We ran r2SCAN+rVV10 on the short-circuited Mo(110)/Pca2_1-Hf0.5Zr0.5O2(001)/Mo(110) heterostructure (8 cation planes thick, ordered alloy, bcc Mo strained to fit the film, abrupt single-domain model, polarization counted from cubic fluorite, with Ru in place of the metal of the electrode's first plane at its top interface, polarized away from the top interface, planes counted from the interface that the polarization points away from) (remark: not checked against measurements) and found that its cation ⟨q_Bader⟩ in cation layer 1 is 2.54 e, its cation ⟨q_Bader⟩ in cation layer 2 is 2.67 e, its cation ⟨q_Bader⟩ in cation layer 3 is 2.67 e, its cation ⟨q_Bader⟩ in cation layer 4 is 2.67 e, its cation ⟨q_Bader⟩ in cation layer 5 is 2.67 e and its cation ⟨q_Bader⟩ in cation layer 6 is 2.67 e.